{"compound": "GaAlTeO6", "space_group": "P42nm, tetragonal", "method": "HSE", "theoretical band gap [eV]": 3.69}
{"compound": "(1 1 1) TiPt4Zn2Al surface", "space_group": "P4/mmm, tetragonal", "method": "GGA-PBEsol", "WF [eV]": 4.60}